wurtzite AlN (P63mc), Sc on Al's site next to a vacancy of Al, charge -2, spin 1/2, about C1 symmetry, nucleus: Al with 4 N at 1.86 to 1.89 Å, 1.89 Å from the atom with the most spin by HSE -> ²⁷Al CQ -4.51 MHz, quadrupolar asymmetry parameter ηQ 0.89, Voronoi spin population of the atom 0.003 electrons, s contribution to the site's PAW-sphere spin magnetisation -0.003 electrons, spin-up minus spin-down p occupation in the atom's PAW sphere -0.005 electrons, integrated d spin density inside the atomic PAW sphere 0.005 electrons
α-alumina (No. 167), pair made of a carbon-on-oxygen substitution and a carbon-on-oxygen substitution (C_O–C_O), charge -1, spin 1/2, about C1 symmetry, nucleus: Al with 5 O at 1.85 to 2.05 Å and 1 C at 1.94 Å, 1.94 Å from the atom with the most spin by HSE -> ²⁷Al CQ -14.1 MHz, quadrupolar asymmetry parameter ηQ 0.38, Voronoi spin population of the atom 0.007 electrons, s contribution to the site's PAW-sphere spin magnetisation -0.002 electrons, integrated d spin density inside the atomic PAW sphere 0.003 electrons